Simulation summary

We ran DD-PBE0 on HSE06 geometries on the F-Pt pair (F_{i}–Pt_{Si}) in diamond cubic Si in Fd-3m (charge 0, spin 1/2, about Cs symmetry, nucleus: Si with 4 Si at 2.36 Å, 5.93 Å from the atom with the most spin, mean of 2 alike) (remark: sensitive to the k-mesh; the isotropic part lacks core polarization) and found that its ²⁹Si Fermi contact term is -29.0 MHz and its axial spin-dipolar term b of the ²⁹Si A-tensor (A∥ = a_iso + 2b) is -4.20 MHz.